First-principles data

| crystal | case | theory | remark | harmonic band position averaged over modes with intensities as weights [cm⁻¹] |
|---|---|---|---|---|
| α-cristobalite SiO2(101) with 4.9 single silanols per nm² | band of the Si-O stretch of OH bonded to Si (mixed with the bend of OH bonded to Si; motion of the slab's own bonds; the lower in wavenumber of 2 such; 2 modes per cell) at the reacting site before the step O-SiMe3* + SiH(NMe2)3 → O-SiH(NMe2)2* + SiMe3(NMe2) (earlier: SiMe3(NMe2) binds at O-H and loses NMe2 as HNMe2), 1.6 nm² cell | GGA-PBEsol | such values missed their lab check in r2SCAN+rVV10 | 884 |